Formula  Space group  Method  Transverse speed of sound in a polycrystal [km/s]  Elastic Debye temperature [K]
ordered ZrFe4Si0.5Ge1.5  Amm2, #38  MACE-MPA-0 (machine-learned potential)  2.431  343.4
Ti2CuNiAl10  Pm  SevenNet-0 (machine-learned potential)  2.221  298.5
ordered Hf0.5Ti1.5NiSi2  Amm2, #38  MACE-MPA-0 (machine-learned potential)  3.666  500.9
ordered BaPt2As0.25P0.75  C222, #21  PET-MAD-S 1.6 (machine-learned potential)  1.721  193.0